First-principles data

hexagonal Ti5Si3 (pentatitanium trisilicide) [P6_3/mcm, #193], Cl_i diffusion, in the (001) plane, where transport is slowest
functional: r²SCAN + harmonic transition-state theory
remark: not checked against measurements; one saddle of the network is mostly a move of host atoms, with an assumed prefactor
common logarithm of the diffusion constant in m² s⁻¹ at 100 °C: -94.7
common logarithm of the diffusion constant in m² s⁻¹ at 400 °C: -54.7
common logarithm of the diffusion constant in m² s⁻¹ at 800 °C: -36.2
activation energy for diffusion from the Arrhenius slope at 400 °C: 6.64 eV
log₁₀ of the diffusivity prefactor in m²/s at 400 °C: -5.0